DFT results

| Formula | Space group | Case | experiment | Method | Remark | Result |
|---|---|---|---|---|---|---|
| spinel CdRh2O4 | - | neutral Rh vacancy, 28-atom supercell | - | r²SCAN | - | calculated widest gap in the density of states around E_F 0.508 eV; calculated E_LUMO − E_HOMO 0.112 eV |
| Ba2GeBi2 | C2/m | (010) surface, 9.2 Å film | - | GGA-PBEsol | - | surface energy γ 0.54 J m⁻² |
| MoRuGe | - | slab cut parallel to the (11-20) plane, thickness t ≈ 8 Å (ordered-cell indices), Pd substitution at the outermost Ru sites | - | GGA-PBEsol | - | calculated VBM–CBM gap 0.00 eV |
| V2WB6 | #191 | Mo substitutional on vanadium, 1 in every 6 substituted | - | WC | doubtful: it includes the strain energy of another functional's geometry | substitution energy E_sub 1.42 eV |
| K5HBr4 | I4/mmm | - | - | GGA-PBEsol | without LO-TO splitting | highest optical phonon frequency at Γ 562 cm⁻¹ |
| Mn3Pt2Ni5 | #47 | (110) slab, d_slab = 8.4 Å | - | r²SCAN | - | work function φ 4.74 eV |
| BaSrNCl | R3m | (11-20) surface, 7.9 Å film | - | r²SCAN | - | electron affinity (EA) 1.06 eV |
| Hf3Ge2 | P4/mbm | Ru substituting for Hf (6-fold site), 1 in 18 | - | HSE | - | substitution energy E_sub 1.58 eV |
| V3Fe2 | P4/mmm | (110) surface, 8.1 Å film | - | SevenNet-0 (machine-learned potential) | - | surface energy γ 2.06 J m⁻² |
| Zr8Si | I4/mmm | (001) surface, 8.4 Å film | - | rMS-RPBEl | - | work function φ 3.48 eV |
| AsSBr | P21/m | Ge substituting for As, 1 in 8 | - | r²SCAN+D3(BJ) | - | lattice constant a 6.246 Å; lattice constant b 3.708 Å; c lattice constant 6.583 Å; average bond length at the dopant site (6 nearest neighbors) 2.639 Å; relative variation of the volume per atom -0.454 % |
| RhPt2Zn | #139 | - | - | GGA-PBEsol | - | second-order elastic constant C12 219.7 GPa; second-order elastic constant C13 197.8 GPa; second-order elastic constant C33 322.0 GPa; second-order elastic constant C44 99.59 GPa; maximum local spin moment 0.138 Bohr magnetons; polycrystalline Poisson's ratio ν (Hill average) 0.355 |
| HfP2O6F2 | #164 | 2D slab, 1 ML | - | r²SCAN+D3(BJ) | - | energy of cleavage 0.26 J m⁻² |
| Mg4Ag3 | #139 | (100) slab, d_slab = 5.0 Å | - | HISS | - | calculated VBM–CBM gap 0.00 eV |
| Ni5Al2Ge | #12 | Si substitutional on Al, 1 in every 8 substituted | - | HSE | - | DOS within ~0.4 eV of E_F 0.352 states/eV per atom |
| Sc3Cu2Zn3 | #189 | - | - | r²SCAN | - | DOS within ~0.4 eV of E_F 0.737 states/eV per atom |
| WPt5 | #155 | (10-10) slab, d_slab = 8.3 Å | - | r²SCAN | - | calculated VBM–CBM gap 0.00 eV |
| ZnSe | P42/mnm | (101) surface, 10.4 Å film | bulk ZnSe (zincblende, F-43m): band gap 2.67 eV | TM | - | calculated VBM–CBM gap 2.12 eV |
| RhSb | - | slab cut parallel to the (001) plane, approximately 10 Å thick, with Bi on the outermost Sb sites | - | LDA | - | DOS within ~0.2 eV of E_F 0.417 states/eV per atom |
| Hf2CN4 | #164 | (11-20) slab, d_slab = 7.0 Å | - | optB88-vdW | - | surface energy γ 1.62 J m⁻² |
| ZnTiO3 | #36 | (110) slab, d_slab = 11.8 Å | bulk ZnTiO3 (R-3): band gap 3.1 eV | r²SCAN | - | calculated direct band gap 3.180 eV |
| Sc2Ti2Sn2O | #139 | - | - | r²SCAN | - | lattice constant a 4.153 Å; c lattice constant 14.91 Å |
| BaMn2Al9 | #191 | - | - | r²SCAN | doubtful | second-order elastic constant C44 64.23 GPa; polycrystalline Poisson's ratio ν (Hill average) 0.198 |
| Hf2TiS5Se | #8 | - | - | HISS | - | calculated VBM–CBM gap 1.57 eV |
| CdHg3Zn2S6 | #156 | Au substitutional on Zn (site 2 of 2), 1 in every 6 substituted | - | HSE | doubtful: it includes the strain energy of another functional's geometry | substitution energy E_sub 2.91 eV |
| LaIrGe2 | Cmcm | (001) surface, 8.7 Å film | - | GGA-PBEsol | - | work function φ 4.05 eV |
| YPd8Ga4 | C2/m | In substituting for Ga, 1 in 8 | - | HSE | - | substitution energy E_sub 0.70 eV |
| Sn2PtSe5S | #8 | - | - | LAK | doubtful: it includes the strain energy of another functional's geometry | E_form -0.37 eV/atom |
| IrCo5 | #8 | - | - | SevenNet-0 (machine-learned potential) | - | Voigt–Reuss–Hill shear modulus 66.87 GPa; Hill-averaged Young's modulus 179.4 GPa; polycrystalline Poisson's ratio ν (Hill average) 0.342; longitudinal wave speed c_L in a polycrystal 4.851 km s⁻¹; transverse sound velocity v_t of the polycrystalline aggregate 2.379 km s⁻¹; Debye temperature from elastic wave velocities 353.4 K |
| La2GaTe | #63 | Cd substitutional on Ga, 1 in every 8 substituted | - | r²SCAN+SOC | - | DOS within ~0.4 eV of E_F 0.739 states/eV per atom |
| CaBiS2Br | C2/m | - | - | HSE | - | lattice constant a 13.49 Å; lattice constant b 4.058 Å; c lattice constant 10.17 Å; calculated density 4.689 g/cm³; average nearest-neighbor distance 2.705 Å; conventional unit cell angle β 90.64 deg |
| CaMg5AlIn | C2/c | - | - | HSE | doubtful | DOS within ~0.4 eV of E_F 0.275 states/eV per atom |